compound, space group, case, method, result
SrNiIn4(010), "Cmcm, orthorhombic", "outermost layer 2 In, subsurface In and, on the other side, outermost layer In, subsurface Sr", r²SCAN, surface energy averaged over both terminations 0.80 J m-2; average isotropic surface stress (positive = tensile) 0.3 N/m
Cd2ZnTe3, Cc, "Te on Cd's site, site 4a at 0.0 0.25 0.5", r²SCAN+rVV10 with HSE06 band edges, emission linewidth at room temperature for electron capture by the +1 charge state 0.34 eV